DFT results

Crystal & Case & Method & Remark & Result \\
\hline
AcOH adsorbed on the bare NiAl(110) surface & molecular adsorption, coverage 1.08 nm⁻² & r2SCAN+rVV10 & at best metastable, as a reacted form is lower in r2SCAN+rVV10 & shortest bond from adsorbate O to surface Al 1.93 angstrom; largest Δd(C-O) on adsorption -0.056 angstrom; largest Δd(O-H) on adsorption 0.045 angstrom; largest adsorption-induced change in C-C bond length -0.010 angstrom \\
Al(111) with adsorbed OH and no other surface species or termination layer & molecular adsorption, coverage 0.91 nm⁻² & r2SCAN+rVV10 & - & shortest bond from adsorbate O to surface Al 2.03 angstrom; largest Δd(O-H) on adsorption -0.002 angstrom \\
hfac adsorbed on Al-terminated θ-CuAl2(001) & hfac: hexafluoroacetylacetonate & rev-vdW-DF2 & the surface itself rearranges & shortest O–Al bond length between adsorbate and surface 1.82 angstrom; shortest C–Al bond length between adsorbate and surface 2.05 angstrom; maximum O-C bond length within the adsorbate 1.51 angstrom; largest C-C bond length inside the adsorbate 1.53 angstrom; maximum C-F bond length within the adsorbate 1.38 angstrom \\